LAK + Landauer transport predicts that the hcp Ru(0001) / one sheet of 2H-TaS2 / hcp Ru(0001) junction (from the bottom layer upward, supercells of 13:9:13 surface cells, maximum applied strain 1.3%, layer-to-layer rotations of 14° then 14° in the close-packed rows, zigzag rows for the sheet) (remark: the same calculation in r2SCAN missed its lab check on sharp joins of pure metals; an idealized interface) has a specific resistance of 6.86 fΩ m², a mean electron reflection probability of 92.0 % and a Landauer conductance per area of 0.1341 ×10¹⁵ S/m². detailed balance with unit sticking on rev-vdW-DF2 gives adsorbed MoI3 on β-phase Mo2N(001) with a mixed Mo–N termination (remark: this method missed its lab check on binding energies; some starts fell apart, so it may be short-lived) a log10 of the desorption rate constant in s⁻¹ (200 °C) of -41.8, a log10 of the desorption rate constant in s⁻¹ (300 °C) of -31.4 and a log10 of the desorption rate constant in s⁻¹ (400 °C) of -24.1. r2SCAN with HSE06 band edges predicts that a substitutional C impurity at the Y site (C(Y)) in rhombohedral YOF (space group R-3m, No. 166) (remark: such peaks were too low in GaN; this method missed its lab check on levels) has an emission peak if radiative (hole capture at charge -1) of 1.40 eV. PBEsol in Quantum ESPRESSO on r2SCAN+rVV10 geometries predicts that the 6-cation-layer α-Al2O3(11-20) slab (corundum, R-3c) in vacuum (clean slab, indexed to a 4.8 × 4.8 × 13.0 Å bulk cell) (remark: not checked against measurements) has a surface energy (mean of both faces) of 2.2 J/m2. PBEsol ΔSCF on HSE06 geometries gives an O atom (bonded to 1 H at 0.97 Å and 2 Al at 1.87 to 1.88 Å; bonded to the added H; 2.7 Å into the amorphous Al2O3 from the interface) at an O vacancy with added 2 H (charge +4; 1.6 Å into the amorphous Al2O3 from the interface) in a stack of amorphous Al2O3 on amorphous InGaZn4O7 (remark: atoms' shifts narrowly missed their lab check; one small model of the interface; includes a wider rearrangement of the stack; atoms move off their sites; the passivant doesn't stay bonded at the defect) a core-level O 1s binding-energy shift (relative to the same atom without the defect) of 2.67 eV, an initial-state part of the O 1s shift (relative to the same atom without the defect) of 2.08 eV and a final-state (screening) part of the O 1s shift (relative to the same atom without the defect) of 0.59 eV. scalar-relativistic MP2 predicts that a single gas-phase pair of neutral Na and Y atoms (lowest-energy state found, classical scattering from the repulsive branch, as a function of c.m. collision energy) (remark: not checked against measurements) has a momentum-transfer cross section (at 100 eV) of 3.48 Å², a momentum-transfer cross section (at 300 eV) of 1.90 Å², a momentum-transfer cross section (at 1000 eV) of 0.942 Å² and a momentum-transfer cross section (at 3000 eV) of 0.429 Å². PBEsol + Boltzmann transport with a constant mean free path predicts that LuB4 (space group P4/mbm, No. 127) (r²SCAN geometry) (remark: the same calculation in r2SCAN missed its lab check; so anisotropic that a polycrystal's value can lie far from the mean) has an apparent carrier density from the size of the mean Hall coefficient at 295 K of 1.27 ×10²² cm⁻³ and a Hall mobility at 295 K per nm of mean free path of 1.70 cm²/(V s). B2GP-PLYP-D3(BJ)//ωB97X-D3(BJ) predicts that the gas-phase dissociative electron attachment e⁻ + NbF4(NHMe) → NbF3(NHMe)⁻ + F (remark: not checked against measurements) has a thermochemical threshold energy at 0 K of 4.46 eV. DD-PBE0 on HSE06 geometries gives interstitial H next to interstitial N in monoclinic HfO2 (space group P21/c) (charge -1, spin 1/2, about C1 symmetry, nucleus: H with 1 N at 1.01 Å and 2 Hf at 2.45 to 2.51 Å, part of the defect, 1.01 Å from the atom with the most spin) (remark: this charge is never the stable one) an isotropic ¹H hyperfine coupling a of -35.8 MHz, an axial ¹H hyperfine coupling b (A∥ = a + 2b) of 20.9 MHz and a net spin on the atom (in its Voronoi cell) of 0.023 electrons. RPBE//rev-vdW-DF2 predicts that Mo(110) bearing a Cp adlayer (slab area 1.12 × 10⁻¹⁴ cm² per cell) (remark: not checked against measurements; at best metastable in rev-vdW-DF2; a forced packing, past saturation) has a mean formation energy per adsorbate (4.5 per nm², against CH4(g) and H2(g)) of 6.63 eV. r2SCAN+rVV10 predicts that the reaction AlCl2* + F* + HCl(g) → AlCl3* + HF(g) at a top Al atom (originally bonded to 4 F and 2 O) on amorphous AlOF (in a rebuilt form of the surface, 1.39 nm² cell) (remark: not checked against measurements; a state may be metastable; one site of one small amorphous model) has a reaction energy of the ligand's uptake of 0.82 eV. r2SCAN meta-GGA predicts that Si3Ge (P-4m2) with C on 3.12% of the Ge sites (3.8×10²⁰ cm⁻³) (ordered alloy, periodic array of neutral dopants, at the undoped r2SCAN lattice, no spin-orbit coupling) (remark: the same calculation in HSE06 missed its lab check) has a theoretical change in the band gap on doping (between the host-like band edges) of -0.012 eV. rev-vdW-DF2 predicts that the reaction Ni(Me-amd)2* + H* → Ni(Me-amd)* + HMe-amd* on Al/Ni-terminated NiAl(110) (HMe-amd: N,N'-dimethylacetamidine, Me-amd: N,N'-dimethylacetamidinate) (remark: the saddle is only one stage's, and another may be higher; DFT didn't follow the whole path) has a Ni-N distance in the transition state (breaking bond) of 1.98 Å, a N-H distance in the transition state (forming bond) of 1.42 Å, a magnitude of the transition state's imaginary frequency (rigid slab) of 1163 cm-1, a net Bader charge on the adsorbate in the transition state of -1.63 e and a zero-point correction to the forward barrier of -0.05 eV. harmonic transition-state theory on optB88-vdW//rev-vdW-DF2 gives NH3* → NH2* + H* on the Si-terminated C54-TiSi2(111) surface (remark: the same calculation in rev-vdW-DF2 missed its lab check on barriers) a log10 of the forward rate constant in s⁻¹ (200 °C) of 4.0, a log10 of the forward rate constant in s⁻¹ (300 °C) of 5.5, a log10 of the forward rate constant in s⁻¹ (400 °C) of 6.5, a log10 of the backward rate constant in s⁻¹ (300 °C, per site at unit coverages) of 1.9 and a log10 of the reaction probability per collision from the gas (300 °C) of -5.2. ωB97X-D3(BJ) predicts that the reactant complex of the gas-phase protolysis Cu(acac)2 + CH3OH → Cu(CH3O)(acac) + Hacac (doublet; Hacac: acetylacetone (enol), acac: acetylacetonate) has a Cu-O distance (bond that the reaction breaks) of 1.93 Å, a Cu-O Mayer bond order (bond that the reaction breaks) of 1.14, a H-O distance (bond that the reaction breaks) of 0.97 Å, a H-O Mayer bond order (bond that the reaction breaks) of 0.96, a Cu-O distance (bond that the reaction forms) of 2.41 Å and a Cu-O Mayer bond order (bond that the reaction forms) of 0.12. r2SCAN + T-matrix and Boltzmann transport predicts that a substitutional Mo impurity at the C site (Mo(C)) in 4H-SiC (4H phase, 1×10²⁰ cm⁻³ of off-center Mo_C(h) in the +2 charge state, akin to a vacancy-interstitial complex, without electron-phonon scattering) (remark: this method missed its lab check on dopants that give free carriers; the defect's scattering is probably a little low) has a lattice thermal conductivity at 300 K (perpendicular to c) of 124 W/(m K) and a lattice thermal conductivity at 300 K (along c) of 114 W/(m K). HSE06 on r2SCAN geometries gives a Zn atom (bonded to 4 O; 3.58 Å from the defect) at interstitial H (charge -1; as a hydroxyl; nearest metals Zn at 2.5 Å, Zn at 2.5 Å, In at 2.5 Å, Zn at 2.6 Å and Zn at 2.8 Å) in amorphous In-Zn oxide (In:Zn = 1:2) (remark: such values missed their lab check; a learned potential made the glass; metals trap two of the electrons, and in HSE06 such forms are almost never as stable as charge +1) a quadrupole coupling C_Q of ⁶⁷Zn of 37.2 MHz. LAK on r2SCAN geometries predicts that the nearest metal to an H on metal at interstitial H (charge -1) in amorphous InGaZnO_x (In/Ga/Zn molar ratio 4/2/3) (remark: such values missed their lab check, which had only other elements; a learned potential made the glass; some sites include a lasting rearrangement of the glass; most sites probably have a lower form) has a size of the quadrupole coupling C_Q of ¹¹⁵In (mean over 14 sites where that is In) of 239 MHz, a size of the quadrupole coupling C_Q of ¹¹⁵In (lowest of 14 sites where that is In) of 87 MHz, a size of the quadrupole coupling C_Q of ¹¹⁵In (highest of 14 sites where that is In) of 430 MHz, a scatter (1σ) of the size of the quadrupole coupling C_Q of ¹¹⁵In (over 14 sites where that is In) of 100 MHz, a size of the quadrupole coupling C_Q of ¹¹⁵In (mean over the 6 sites where it's bonded to 4 O and 1 H) of 298 MHz and a size of the quadrupole coupling C_Q of ¹¹⁵In (mean over the 8 sites where it's bonded to 5 O and 1 H) of 195 MHz. CCSD(T)-corrected RPA+rSE//r2SCAN+rVV10 predicts that H2S on the (101) surface of α-cristobalite SiO2 carrying 4.9 OCH3 groups per nm² (non-dissociative adsorption, θ = 0.61 nm⁻²) (remark: not checked against measurements; distant slab atoms move, so it may depend on the cell's size) has an adsorption energy (negative if bound) of -0.29 eV. PBEsol ΔSCF on HSE06 geometries predicts that an O atom (bonded to 1 H at 0.97 Å and 2 Hf at 2.18 to 2.25 Å; bonded to the added H; 1.2 Å into the amorphous HfO2 from the interface) at an O vacancy with added H (charge +3; 0.3 Å into the amorphous HfO2 from the interface) in a stack of non-crystalline HfO2 layer over a non-crystalline In3GaZn2O8 underlayer (remark: atoms' shifts narrowly missed their lab check; one small model of the interface; includes a wider rearrangement of the stack; atoms move off their sites; the passivant doesn't stay bonded at the defect) has a core-level O 1s binding-energy shift (relative to the same atom without the defect) of 2.30 eV, an initial-state part of the O 1s shift (relative to the same atom without the defect) of 1.65 eV and a final-state (screening) part of the O 1s shift (relative to the same atom without the defect) of 0.65 eV. HSE06 on r2SCAN geometries gives an O atom (bonded to 1 In and 2 Ga; 3.53 Å from the defect) at interstitial H (charge -1; as a hydroxyl; nearest metals Ga at 2.4 Å, In at 2.5 Å, Ga at 2.6 Å, In at 2.6 Å and In at 2.7 Å) in amorphous indium gallium oxide with an atomic In:Ga ratio of 2:1 (remark: such values missed their lab check; a learned potential made the glass; metals trap two of the electrons, and in HSE06 such forms are almost never as stable as charge +1) a quadrupole coupling C_Q of ¹⁷O of -3.67 MHz. r2SCAN-D4//ωB97X-D3(BJ) gives the gas-phase dissociative ionization e⁻ + AlBr3(PMe3) → AlBr3⁺ + PMe3 + 2 e⁻ (remark: not checked against measurements) a thermochemical threshold energy at 0 K of 11.88 eV. vdW-DF-cx gives the fcc Al(111) / one sheet of graphene / fcc Al(111) junction (listed from the bottom up, matched at 3:4:3 surface cells, strained by up to 0.2%, each crystal's close-packed rows turned from the last one's by 30° then 30°, the two leads twinned, taking the sheet's zigzag rows) (remark: the same calculation in r2SCAN missed its lab check; an idealized interface) a work of adhesion (between the graphene and the upper Al) of 0.38 J/m². ωB97M-V//ωB97X-D3(BJ) gives the gas-phase dissociation ZnCl2(SMe2)⁻ → ZnCl(SMe2) + Cl⁻ (remark: not checked against measurements) a dissociation energy at 0 K of 1.65 eV.